Simulation summary

compound & case & functional & remark & log10 of the summed rate of all one-step unimolecular decomposition pathways in s⁻¹ at 400 °C \\
\hline
gaseous Al(Me-amd)(C2H5)2 & 10 Pa in 100 Pa of N2, Me-amd: N,N'-dimethylacetamidinate & unimolecular rate theory on CCSD(T)//PBE0-D3(BJ) & the same calculation in ωB97M-V missed its lab check on main-group rates & -2.9 \\